Simulation summary

* rhombohedral Ra$_2$FeTiO$_6$ (space group R$\bar{3}$m): DFT-r2SCAN density 7.75 g/cm^3, energy above the convex hull of competing phases -21 meV/atom, cohesive energy per atom 5.69 eV per atom
* IrB (space group Cmcm), no spin: DFT-r2SCAN density 14.67 g/cm^3, cohesive energy per atom 6.92 eV per atom, DOS at the Fermi level 0.11 per eV per atom
* monoclinic MnVO$_4$ (space group P2$_1$/c): DFT-r2SCAN density 4.93 g/cm^3, cohesive energy per atom 5.54 eV per atom, DOS at the Fermi level 0.138 per eV per atom
* Cs2KYbF6 (space group Fm-3m): DFT-r2SCAN density 4.77 g/cm^3, energy above the convex hull of competing phases -43 meV/atom, cohesive energy per atom 4.43 eV per atom